{"compound": "K₂BiSbO₆", "space_group": "R3", "method": "r2SCAN meta-GGA", "remark": "doubtful: it includes the strain energy of another functional's geometry", "ΔH_mix relative to KSbO₃ (R3̄) and KBiO₃ (R3̄) [meV per atom]": 3.142}